Computed values

* molybdenite (MoS2) (space group P63/mmc, #194), C–H complex (C_S–H_i), polytype 2H, measured unit-cell dimensions, charge q = -1: r2SCAN (remark: such values missed their lab check, which had only other elements) mean initial-state Mo 3d binding energy shift of 3 atoms at 2.5 Å from the defect centre, relative to the pristine crystal -0.69 eV, mean initial-state S 2p binding energy shift of 6 atoms at 3.1 Å from the defect centre, relative to the pristine crystal -0.48 eV, initial-state shift in S 2p core-electron binding energy (ΔCEBE) from its perfect-crystal value, for a single atom 3.3 Å from the defect center -0.54 eV, mean initial-state S 2p binding energy shift of 3 atoms at 3.5 Å from the defect centre, relative to the pristine crystal -0.14 eV, initial-state shift in Mo 3d core-electron binding energy (ΔCEBE) from its perfect-crystal value, for a single atom 4.0 Å from the defect center -0.44 eV
* polar Pca2₁ phase of HfO2 with 6.25 cat.% Al and compensating vacancies on 1.56% of O sites, the Al filling adjacent cation planes perpendicular to b in turn, no applied stress, Hf30Al2O63 supercell, polarization reversed uniformly by way of the tetragonal phase: r2SCAN+rVV10 V‡ per cation site 33.08 Å^3, computed band-gap energy (at the transition state) 4.45 eV
* 2H-WS2, Cl incorporated on the S sublattice (ClS): DD-RSH-CAM (remark: a charge may not be stable; this method missed its lab check) lowest thermodynamically stable charge state -1 e
* intermetallic Lu2Cu2In (space group P4/mbm, #127), cell and coordinates from the r²SCAN meta-GGA: LAK + Boltzmann transport with a constant mean free path (remark: the same calculation in r2SCAN missed its lab check; so anisotropic that a polycrystal's value can lie far from the mean) 295 K ordinary Hall coeff. (low field, B along a, − for electrons, + for holes) 2.04 ×10⁻¹⁰ m³/C, normal Hall coefficient at 295 K in a weak magnetic field parallel to c (negative for n-type conduction) 0.881 ×10⁻¹⁰ m³/C, ordinary Hall effect (OHE) coefficient averaged over orientations at 295 K (weak field, negative for electrons) 1.66 ×10⁻¹⁰ m³/C
* unsupported (111) nanosheet comprising 5 cationic layers of orthorhombic Pca21-Hf0.5Zr0.5O2, polar axis c, Hf and Zr in alternate planes, with 1 × (O²⁻ added on the positive face and O²⁻ taken off on the negative face) per 45 Å² cell: r2SCAN+rVV10 (remark: not checked against measurements; includes the effect of the field from its faces' net charge; it may have no barrier to the lower form; only metastable) surface excess energy per unit area relative to the parent crystal, averaged over both sides 1.889 J/m^2, relative energy ΔE referenced to monoclinic P21/c bulk 573.9 meV per cation, energy change relative to the bare film per pair of surface charges added (negative = favorable) 1.286 eV, energy relative to the most stable structure found for this film 66 meV per cation
* amorphous Al2O3 with 7.2 OH per nm², Mo(CO)6 adsorbed on a full inhibitor layer of CF3COOH (bound by CF3COOH + OH* → C2O2F3* + H2O; 3.6 per nm²), less one molecule per cell,, 1.11 nm² cell, gas at 10 Pa: transition-state theory on rev-vdW-DF2//r2SCAN+rVV10 (remark: not checked against measurements; one patch of a glass that a learned potential made; the slab has a lower form; with estimated vibrations) log10(equilibrium coverage) of the molecularly adsorbed species at 250 °C, as a fraction of sites and with reactions neglected -5.5
* (101) surface of α-cristobalite SiO2 with a single-silanol density of 4.9 nm⁻², C atom (in a molecule with no bond to the surface; bonded to 3 C) of intact adsorbed benzaldehyde, coverage 0.61 × 10¹⁴ cm⁻²: r2SCAN ΔSCF on r2SCAN+rVV10 geometries (remark: its lab check passed, but had no case like this) C 1s core-level binding energy (CLBE, from the surface's pre-adsorption vacuum level, aligned to one measured peak) 290.83 eV
* Mo(NtBu)2(NMe2)2 adsorbed on bare Mo(110), not dissociated, surface concentration 0.65E14 cm-2: vdW-DF2 (remark: at best metastable, as a reacted form is lower in r2SCAN+rVV10) nearest adsorbate Mo–surface Mo bond distance 2.73 angstrom
* model 4 of the SiO2/Si(001) interface, Si dangling bond (backed by three Si, a model of the Pb1 centre) near the interface, distance from interface 2 into the Si: 0.8 Å: HSE06 (remark: one site in one model; this method failed its lab check) energy of the 0/-1 charge transition level above the valence-band maximum of silicon 1.02 eV, trap level depth Ec − Et for the 0/-1 transition, relative to Ec of silicon 0.10 eV, (0/-1) charge transition level above the a-SiO2 VBM 4.96 eV, depth of the (0/-1) defect level below the conduction band edge of amorphous SiO2 2.51 eV
* F⁻ attack on a SiF3-OSi(OH)F2 cluster representing SiO2 with Si–O bond rupture in aqueous medium, 1 M etchant, 3 more waters treated explicitly, associative channel: ωB97M-V/C-PCM//B3LYP-D4 (remark: this method missed its lab check) effective activation Gibbs energy at 25 °C (maximum rise above the lowest preceding minimum, reactants included) 44.4 kJ/mol, log10 of the per-bond transition state theory rate in s⁻¹ at 25 °C in 1 M etchant 5.0
* bond scission in adsorbed SiF4 yielding SiF3* + F* on the Ni/Si termination of NiSi(010) (Miller indices for b < a < c): r2SCAN+rVV10//rev-vdW-DF2 (remark: not checked against measurements) reaction energy E_rxn, non-interacting separate adsorbates -0.93 eV
* bixbyite In2O3 (space group Ia-3), P on In's site, charge +2, on the In site with 6 O at 2.13 to 2.23 Å, atom: In with 6 O at 2.08 to 2.60 Å, 3.8 Å from the defect: PBEsol ΔSCF on r2SCAN geometries (remark: such values missed their lab check, which had only other elements) ΔEB(In 3d) relative to the same site in the perfect lattice 0.92 eV, In 3d core-level binding energy shift relative to the average over In sites in the perfect crystal 0.93 eV